Computed values

With DD-RSH-CAM, we obtain for a P atom occupying an Al lattice site in ordered Ga0.875Al0.125As (space group F-43m) (chemically ordered alloy) a r_min(P–As), charge state q = 0 of 2.42 Å, a phosphorus displacement from the lattice site in the 0 charge state of 0.18 Å, a r_min(P–As), charge state q = -1 of 2.40 Å and a phosphorus displacement from the lattice site in the -1 charge state of 1.10 Å.